First-principles data

| formula | system | method | remark | quadrupole coupling C_Q of ¹⁷O [MHz] |
|---|---|---|---|---|
| amorphous InGaZnO4 of low density (5.24 g/cm³) | O atom (bonded to 1 In and 1 Ga; to 2 In and 1 Ga without the defect; 1.59 Å from the defect) at interstitial H (charge -1; as a hydroxyl; nearest metals Zn at 2.4 Å, Zn at 2.4 Å, Ga at 2.6 Å, In at 2.9 Å and In at 3.5 Å) | HSE06 on r2SCAN geometries | such values missed their lab check; a learned potential made the glass; it may ionize in a larger cell; metals trap two of the electrons, and in HSE06 such forms are almost never as stable as charge +1 | 5.13 |